TiV2Ir in F-43m, (110) surface, 4.3 Å film / r2SCAN+D3(BJ)-ATM+SOC / work function φ 4.4 eV
MgZrPtAg in F-43m / EAM (force field) / softest optical mode frequency at q = 0 (negative if unstable) 110.1 cm-1
tetragonal Hf3Sr3HO8 in I4/mcm, no. 140, middle dopant pair / LDA (remark: doubtful) / total spin moment per cell 0.000 μ_B
tetragonal RuMnBaP2(100) slab in I-4m2, no. 119, 5.8 Å slab / PBEsol+DMFT / calculated band gap 0.0 eV
ordered Zr0.25Ti0.75Se2, neutral antisite Zr on the Ti sublattice in a sheet, 36-atom simulation cell, with respect to the elemental phases / r2SCAN+rVV10 (remark: doubtful: it includes the strain energy of another functional's geometry) / E_f -0.8 eV
tetragonal Ag2Pd(001) slab in I4/mmm, no. 139, 5.9 Å slab / r²SCAN (remark: doubtful) / work function φ 4.2 eV
orthorhombic Ag2SiSTe2 in Cmc2_1, no. 36 / PBEsol / mean atomic volume 26 Å³ per atom
tetragonal Pd3La2MgAs4 in P-4m2, no. 115, neutral La vacancy, supercell size: 40 atoms / r²SCAN / D(E) averaged from about 0.4 eV below to about 0.4 eV above E_F 0.347 states/eV per atom
tetragonal Zn4PdHf(101) slab in P4/mmm, no. 123, 11.5 Å slab / HISS (remark: doubtful: it includes the strain energy of another functional's geometry) / surface energy 1.6 J/m²
InCdTiCl6 in P312, neutral Cl vacancy, 27-atom cell / PBEsol / total spin moment per cell 4 μ_B / largest local magnetic moment (spin contribution) 1.029 μ_B
La2CaTe3, (10-10)-cut slab, thickness ≈ 12 Å, indexed as {211} in the underlying cubic cell / MS1 / D(E) averaged from about 0.2 eV below to about 0.2 eV above E_F 0.710 states/eV per atom
chalcopyrite CuBSe2 in I-42d, no. 122, Ti substitutional on Cu, site fraction 1/8 / r²SCAN / a 5.348 Å / c-axis lattice parameter 9.629 Å / mean dopant–neighbour distance over the 4 closest atoms 2.487 Å / relative variation of the volume per atom 1.751 %